a mean-field microkinetic model on RPBE//rev-vdW-DF2 (worse than guessing on published processes) gives ABC-type thermal ALD of Rh on Rh(100) with Rh(acac)(cod) (A), O2 (B) and H2 (C) (doses: 10 Pa for 2 s then 100 Pa for 10 s then 100 Pa for 10 s, with 5 s purges, acac: acetylacetonate, cod: 1,5-cyclooctadiene) (remark: this model missed its lab check; the model has no sink for the precursor's carbon, so any that stays limits growth; saturation is unsure, as dense layers rebuild the surface; no growth of Rh; that may be false, as this functional puts deposition too far uphill) a net Rh gain per ALD cycle at a substrate temperature of 100 °C of 0.00 atoms/nm², a net Rh gain per ALD cycle at a substrate temperature of 200 °C of 0.022 atoms/nm² and a net Rh gain per ALD cycle at a substrate temperature of 300 °C of 0.022 atoms/nm².